Computed values

r²SCAN gives SrU2S5 [P21/c, no. 14] a m_e* of 9.90 mₑ.

r²SCAN+U+rVV10 predicts that MgMn3I8 [R-3m, no. 166] has a Weiss temperature of -1.3 K.

r²SCAN predicts that Mg6PtAu [R-3m, no. 166] has a d_NN(Mg–Mg) of 2.79 Å, a Mg–Pt nearest-neighbor distance of 2.82 Å and a Mg–Au nearest-neighbor distance of 2.87 Å.

r²SCAN gives Nb4MoMn [P4/mmm, no. 123] an average Bader charge of Nb of 0.33 e, an average Bader charge of Mo of -0.61 e and an average Bader charge of Mn of -0.72 e.

r²SCAN gives Fe2Pd6Au [C2/m, no. 12] an elastic tensor component C44 of 84.7 GPa, an elastic tensor component C55 of 49.6 GPa, an elastic tensor component C66 of 83.1 GPa, an elastic tensor component C15 of 15.1 GPa, an elastic tensor component C25 of 2.2 GPa and an elastic tensor component C35 of -29.3 GPa.

r²SCAN predicts that TlC3H2Se [P-1, no. 2] has a compression modulus of 17 GPa.

r²SCAN predicts that La3Ni4Sn4 [Immm] has an optical absorption per unit volume of a small spherical particle in water between 400 and 700 nm of 19 μm²/μm³ and an optical absorption per unit volume of a small spherical particle in water between 700 and 1350 nm of 7.8 μm²/μm³.

r²SCAN+rVV10 predicts that PdSe2 [R-3m] has a heat of formation of -0.28 eV per atom.